Calculations on BSe (No. 42) with r2SCAN+D3(BJ) yield an orientationally averaged effective hole mass (harmonic average) of 0.646 m₀.

Calculations on Fe2Rh3Cu (P-3m1) with DFT (PBEsol) yield a K0 of 221 GPa.

Calculations on the (11-20) surface of ScAuGa (P63/mmc) (6.6 Å film) with r2SCAN+SOC (remark: doubtful: it includes the strain energy of another functional's geometry) yield a specific surface energy of 1.62 J/m2.

Calculations on a substitutional Se impurity at the S site (Se_{S}) (next to 1 Ag, 1 Ga and 2 Zn) in AgZnGaS3 (silver zinc gallium sulfide) (No. 8) (1/18 substitution) with r2SCAN meta-GGA yield a cell parameter a of 12.95 angstrom, a unit-cell edge length b of 3.811 angstrom, a unit-cell parameter c of 5.680 angstrom, a mean dopant–neighbour distance over the 4 closest atoms of 2.467 angstrom and a volume change per atom of 0.842 %.

With PET-OMat-S (machine-learned potential), we obtain for Zr2PtSi2 (zirconium platinum silicide) (No. 127) a volume per atom of 17.0 Å³/atom.

With HSE06 hybrid DFT, we obtain for a substitutional Al impurity at the Ga site (Al_{Ga}) in LaY2Ga6 intermetallic (No. 162) (1/18 substitution) a DOS near EF (about ±0.4 eV) of 0.353 states/eV per atom.

Calculations on a substitutional Sr impurity at the Ti site (Sr_{Ti}) in LiNbO3-type MgTiO3 (1/8 substitution) with DFT (PBEsol) yield a substitutional energy of 7.07 eV.

Calculations on the (110) surface of MnAuAg intermetallic (No. 107) (9.4-Å-thick slab) with HSEsol yield a DOS near EF (about ±0.2 eV) of 0.345 states/eV per atom, a spin polarization near the Fermi level of -15.21 % and a maximum site-projected spin moment of 4.601 μ_B.

With r2SCAN meta-GGA, we obtain for HfPtGe (hafnium platinum germanide) (No. 157) a unit-cell parameter c of 3.889 angstrom.

Calculations on a neutral Sn vacancy in Pd2CuSn (P4/mmm) (32-atom cell) with HSEsol (remark: doubtful: the average over energy may be far from the value at the Fermi level itself, and can even change the other way) yield a DOS near EF (about ±0.4 eV) of 0.258 states/eV per atom.

With DFT-LDA, we obtain for a substitutional C impurity at the As site (C_{As}) in Al3BP3As (No. 25) (1/4 substitution) (remark: doubtful: it includes the strain energy of another functional's geometry) a substitutional energy of 1.35 eV.

Calculations on a neutral Sc vacancy defect (v_{Sc}) in Sc3MnAl3Si2 (scandium manganese aluminum silicide) (No. 157) (27-atom cell, μi = μi(pure element)) with PET-OMat-S (machine-learned potential) (remark: not the ground state) yield an energy of formation of 3.28 eV.

With Hartree-Fock, we obtain for a neutral Xe interstitial in CaFeSbO5 (C2/c) (32-atom cell) a net spin magnetic moment per cell of 0.000 μ_B and a maximum site-projected spin moment of 4.484 μ_B.

Calculations on the (10-10) surface of Ca3Au2AgIn3 intermetallic (No. 189) (6.8-Å-thick slab) with r2SCAN meta-GGA yield an average distance from each atom to its closest neighbor of 2.925 angstrom, a geometric slab thickness excluding atomic radii of 5.295 angstrom and a min. internuclear distance of 2.853 angstrom.

Calculations on neutral antisite Pd on the Ag sublattice (Pd_{Ag}) (13-fold site) in Pd2Ag7 intermetallic (No. 189) (simulation box of 27 atoms) with DFT (PBEsol) yield a DOS near EF (about ±0.4 eV) of 0.325 states/eV per atom.

Calculations on the (10-10) surface of Sc3Ga4Ge2 (scandium gallium germanide) (No. 189) (5.9-Å-thick slab) with DFT (PBEsol) yield a specific surface energy of 1.09 J/m2.